Calculated properties

When a surface O atom (bonded to Si, and to Al of the adsorbate; 0.5 Å below the adsorbate-free surface's top heavy atom) beside reacted AlEt3 (split into C4H10Al (on O) and C2H5 (on Si)) on CH3-terminated amorphous SiO2 (4.1 Si-CH3 nm⁻²) (θ = 0.69 nm⁻²) is calculated with HSE06 ΔSCF on r2SCAN+rVV10 geometries (remark: its lab check passed, but had no case like this; one small patch, and a learned potential made the glass; other products may be lower), the BE(O 1s) relative to E_vac of the surface prior to adsorption (single-line experimental calibration) is 536.28 eV and the oxygen 1s core-electron binding energy shift (ΔCEBE) from the same level in the substrate is -1.00 eV.